First-principles data

- Pb4SnSe3Te2 (R3m), -1.5% biaxial strain in the (11-20) plane: PBEsol energy relative to the unstrained cell 4.212 meV/atom, mean in-plane stress, positive in tension -1.523 GPa
- Cs2TlAlCl6 (Fm-3m), -0.75% biaxial strain in the (111) plane: PET-OMat-S+D3(BJ) (machine-learned potential) energy relative to the unstrained cell 0.274 meV/atom, mean in-plane stress, positive in tension -0.187 GPa
- Ir3AgCu2 (P3m1), +1% biaxial strain in the (10-10) plane: MACE-MPA-0 (machine-learned potential) energy relative to the unstrained cell 2.989 meV/atom, mean in-plane stress, positive in tension 3.283 GPa
- CoRu5Sn6 (C2/m), +2.4% biaxial strain in the (001) plane, other dimensions held: CHGNet 0.3.0 (machine-learned potential) energy relative to the unstrained cell 17.53 meV/atom, mean in-plane stress, positive in tension 5.435 GPa
- Ru2CoNiSi4 (Cmmm), +1% biaxial strain in the (010) plane: SevenNet-0 (machine-learned potential) energy relative to the unstrained cell 1.820 meV/atom, mean in-plane stress, positive in tension 2.390 GPa
- ZnAl2SnN4 (Pm), +1% biaxial strain in the (001) plane: PET-MAD-S 1.6 (machine-learned potential) energy relative to the unstrained cell 2.604 meV/atom, mean in-plane stress, positive in tension 3.476 GPa
- Cu4Cd2SnSiS2Se6 (Cm), +2% uniaxial strain along [001]: SevenNet-l3i5 (machine-learned potential) energy relative to the unstrained cell 1.472 meV/atom, uniaxial stress, positive in tension 1.015 GPa
- Ti2CuAl2 (I4mm), +1% biaxial strain in the (001) plane: PET-MAD-S 1.6 (machine-learned potential) energy relative to the unstrained cell 1.451 meV/atom, mean in-plane stress, positive in tension 1.501 GPa
- Be3Hg3SeTe5 (P3m1), -1% uniaxial strain along [0001]: r2SCAN energy relative to the unstrained cell 0.807 meV/atom, uniaxial stress, positive in tension -0.952 GPa
- Ga4NP3 (P3m1), +2% uniaxial strain along [1-100], other dimensions held: LDA energy relative to the unstrained cell 3.426 meV/atom, uniaxial stress, positive in tension 3.164 GPa
- Ga4Te2SeS (Pm), -1% uniaxial strain along [010]: r2SCAN+D3(BJ) energy relative to the unstrained cell 0.769 meV/atom, uniaxial stress, positive in tension -0.816 GPa
- AuIn2 (Fm-3m), +3.6% shear strain between [001] and [110]: r2SCAN (remark: doubtful) energy relative to the unstrained cell 1.097 meV/atom
- Cd5S2Se3 (I4/mmm), -3.6% uniaxial strain along [001], other dimensions held: r2SCAN energy relative to the unstrained cell 14.06 meV/atom, uniaxial stress, positive in tension -5.765 GPa
- C4H8N10O8 (P-1), -1.6% biaxial strain in the (010) plane: rVV10 energy relative to the unstrained cell 0.523 meV/atom, mean in-plane stress, positive in tension -0.537 GPa
- Zr2PdSi2 (Immm), +2% uniaxial strain along [010]: PET-MAD-S 1.6 (machine-learned potential) energy relative to the unstrained cell 3.553 meV/atom, uniaxial stress, positive in tension 3.407 GPa
- LaAgSeSO8 (P3m1), -1.2% biaxial strain in the (0001) plane: PBEsol energy relative to the unstrained cell 1.534 meV/atom, mean in-plane stress, positive in tension -1.204 GPa
- Ta2VFe3 (R-3m), +4.5% biaxial strain in the (0001) plane: SevenNet-0 (machine-learned potential) energy relative to the unstrained cell 39.74 meV/atom, mean in-plane stress, positive in tension 9.783 GPa
- SnCd3STe3 (P3m1), -1.6% biaxial strain in the (11-20) plane: SevenNet-0 (machine-learned potential) energy relative to the unstrained cell 1.482 meV/atom, mean in-plane stress, positive in tension -0.418 GPa
- TeI4 (I41/amd), -2.4% biaxial strain in the (001) plane: r2SCAN+D3(BJ) energy relative to the unstrained cell 3.786 meV/atom, mean in-plane stress, positive in tension -0.629 GPa
- YScCu2O4 (P-3m1), -2.4% biaxial strain in the (0001) plane: r2SCAN energy relative to the unstrained cell 11.65 meV/atom, mean in-plane stress, positive in tension -5.384 GPa
- Pb2MgCdSn2Se6 (C2), -1.5% biaxial strain in the (010) plane, other dimensions held: PBEsol energy relative to the unstrained cell 5.340 meV/atom, mean in-plane stress, positive in tension -2.158 GPa
- In6P3AsSb2 (P3m1), +2% uniaxial strain along [0001]: PET-OMat-S (machine-learned potential) energy relative to the unstrained cell 2.649 meV/atom, uniaxial stress, positive in tension 1.471 GPa
- chalcopyrite zinc tin arsenide (I-42d), +0.8% uniaxial strain along [110]: PBEsol energy relative to the unstrained cell 0.381 meV/atom, uniaxial stress, positive in tension 0.661 GPa
- Ru2Al3 (I4/mmm), +0.75% uniaxial strain along [100]: PBEsol energy relative to the unstrained cell 0.643 meV/atom, uniaxial stress, positive in tension 2.039 GPa